{"formula": "clean Ru(0001) surface", "case": "reaction Ru-[C4H10Si]* + HfCl4 → Ru-HfCl3* + [C4H10Si]Cl at a full inhibitor layer of butylsilane (bound by SiH3(nBu) → SiC4H10* + H2; 6.3 per nm²), 1.57 nm² slab cell, gas phase at 10 Pa", "xc": "transition-state theory on rev-vdW-DF2//r2SCAN+rVV10", "remark": "not checked against measurements; from a constrained structure, not a true saddle; the reference layer relaxed to a lower form; with estimated vibrations", "decadic logarithm of the rate coefficient in s⁻¹ for reaction out of the adsorbed state at 250 °C": -35.6}
{"formula": "bare amorphous HfO2", "case": "tricarbonyl(trimethylenemethane)ruthenium adsorbed on a full inhibitor layer of aniline (bound by aniline → C6H6N* + H*; 1.7 per nm²), less one molecule per cell,, 1.19 nm² cell, gas at 10 Pa", "xc": "transition-state theory on r2SCAN+rVV10", "remark": "not checked against measurements; one patch of a glass that a learned potential made; the reference layer relaxed to a lower form; with estimated vibrations", "log10 of the equilibrium site occupancy (fraction of sites) by the intact molecule at 250 °C, neglecting reactions": -3.4}
{"formula": "clean W(110) surface", "case": "MoF6 adsorbed on a full inhibitor layer of butylphosphonic acid (bound by BuPO3H2 → PC4H10O3* + ½ H2; 5.4 per nm²), less one molecule per cell,, 1.48 nm² supercell", "xc": "r2SCAN+rVV10", "remark": "not checked against measurements; the reference layer relaxed to a lower form", "adsorption energy of the intact molecule, negative when bound [eV]": -3.85}
{"formula": "clean TiN(100)", "case": "reaction MoO2Cl2 → MoO2Cl* + Cl* at a full inhibitor layer of p-toluidine (bound by toluidine → C7H8N* + ½ H2; 5.6 per nm²), 1.78 nm² slab cell, gas phase at 10 Pa", "xc": "transition-state theory on optB88-vdW//r2SCAN+rVV10", "remark": "not checked against measurements; from a constrained structure, not a true saddle; the inhibitors move aside, over an unknown barrier; with estimated vibrations", "Arrhenius activation energy of the reaction from the adsorbed state at 400 °C [eV]": 4.15, "decadic logarithm of the rate coefficient in s⁻¹ for reaction out of the adsorbed state at 400 °C": -20.6, "log10 of the reactive sticking probability at 400 °C": -33.7}
{"formula": "amorphous SiO2 surface bearing 4.1 OH groups per nm²", "case": "reaction O-H* + Mn(iPr-amd)2 → O-Mn(iPr-amd)* + HiPr-amd (Mn(iPr-amd)2 = bis(N,N'-diisopropylacetamidinato)manganese), 1.45 nm² supercell", "xc": "r2SCAN+rVV10", "remark": "one patch of a glass that a learned potential made; the slab has a lower form", "product-state length of the newly formed Mn–O bond [angstrom]": 1.87}